Calculated properties

We ran r2SCAN on Rh3Ca2As in R-3m, no. 166 ((0001) in-plane biaxial strain of +1%) and found that its density of states within about 0.2 eV of the Fermi level is 0.493 states/eV per atom, its energy relative to the unstrained cell is 2.356 meV/atom and its mean in-plane stress, positive in tension is 2.070 GPa.
We ran AM05 on AuGeAs2 in C2/m (at 10 GPa) and found that its density of states within about 0.2 eV of the Fermi level is 0.334 states/eV per atom and its mean Fermi velocity is 9.415 10⁵ m/s.
We ran r2SCAN on CaAg3Si2 in Cmmm and found that its density of states within about 0.2 eV of the Fermi level is 0.294 states/eV per atom, its Drude plasma energy (mean over directions) is 5.907 eV and its resistivity times mean free path, ρλ (mean over directions) is 13.52 10⁻¹⁶ Ω m².
We ran HSE06 on Al4W3 in I4/mmm, no. 139 and found that its volume is 15.3 Å³ per atom.